At the MACE-MPA-0 (machine-learned potential) level, CsK$_3$Pb$_4$O$_6$ in R3 shows an arithmetic mean of the Voigt and Reuss shear moduli of 10.60 GPa, an E$_{Hill}$ of 26.29 GPa, a frequency of the highest optical mode at Γ in the computed cell of 550.1 cm^-1, a mixing energy relative to K$_2$Pb$_2$O$_3$ and Cs$_2$Pb$_2$O$_3$ in the I213 structure of 7.896 meV per atom, a Voigt-Reuss-Hill Poisson ratio ν$_{VRH}$ of 0.240 and a polycrystalline longitudinal sound velocity of 2.351 km/s.
According to hybrid DFT (HSE06), magnesium carbodiimide in I$\bar{4}$2d (remark: doubtful: it includes the strain energy of another functional's geometry) has an energy relative to the P63/mmc phase of 65.37 meV per atom.
At the DFT (r2SCAN) level, MgZnSi2P4 in I-4 shows an average electron effective mass of 0.33 m0.
At the GAM level, MgCd$_2$ZnTe$_4$ in R3m shows a V/N of 36.1 Å³/atom.